r²SCAN run on LaVN3 (space group P1) finished: bulk modulus B_0 = 130 GPa
r²SCAN+rVV10 run on Rb2MgGeTe4 (space group I-42m) finished: bulk modulus B_0 = 21 GPa